1. monoclinic MgCuP<sub>2</sub>O<sub>7</sub> [C2/c]: BEEF-vdW largest local spin magnetic moment μ<sub>spin</sub> 0.662 μB
2. orthorhombic lithium iron silicate [Pmn2<sub>1</sub>], point defect Cr<sub>Fe</sub>, substituted fraction x = 1/4: HSE calculated largest energy gap near the Fermi level 3.274 eV, calculated gap between the highest occupied and lowest unoccupied levels 3.274 eV, net magnetic moment of the simulation cell (spin only) 16 μB, largest local spin magnetic moment μ<sub>spin</sub> 3.650 μB
3. trigonal GaB<sub>2</sub>P<sub>2</sub>Sb [P3m1], point defect Si<sub>P</sub> (next to 3 B and 1 Ga), substituted fraction x = 1/8: GAM substitutional energy 0.2 eV
4. trigonal Zr<sub>7</sub>HfN<sub>4</sub> [P3m1]: r²SCAN ΔE<sub>f</sub> -1.4 eV atom⁻¹
5. orthorhombic PdScSi(001) [Pnma], 3.7 Å thick: r²SCAN electronic DOS in a window of about ±0.2 eV centered on the Fermi energy 0.732 states/eV per atom
6. monoclinic Ag<sub>12</sub>Ba [C2/m], neutral point defect Va<sub>Ag</sub> (site 1 of 3), simulation box of 26 atoms: r²SCAN+SOC electronic DOS in a window of about ±0.4 eV centered on the Fermi energy 0.273 states/eV per atom
7. trigonal NiPt<sub>2</sub>Ti<sub>3</sub>Si<sub>3</sub> [P3m1], point defect Ag<sub>Pt</sub> (site 1 of 2), substituted fraction x = 1/8: optPBE-vdW calculated largest energy gap near the Fermi level 0.800 eV, calculated gap between the highest occupied and lowest unoccupied levels 0.000 eV
8. orthorhombic Au<sub>2</sub>NiLa(001) [Cmcm], 3.7 Å thick: r²SCAN average nearest-neighbor distance 2.546 Å, film thickness t from the outermost nuclear positions 2.900 Å, shortest interatomic contact 2.503 Å